First-principles data

[r²SCAN] boron nitride (BN), migration of the Ni interstitial, hexagonal, neutral (remark: this method missed its lab check): migration energy within the (0 0 1) plane = 0.03 eV
[r²SCAN+rVV10] CuRe2O8 [P-1]: size of the spin moment per copper atom with spin-orbit interaction included = 0.71 μ_B, net spin moment with SOC = 1.00 μB per formula unit
[HSE] C6H8MnO4 [No. 15], (010) facet, terminated by MnH2O2 over 2 H, from the bulk band edges: ionisation energy = 6.27 eV
[r²SCAN] Ag4Cu3F10 [No. 139], (102) facet, terminated by CuF2 over AgF, AgF, CuF2 and AgF: average surface stress (fxx + fyy)/2 (positive in tension) = 0.5 N/m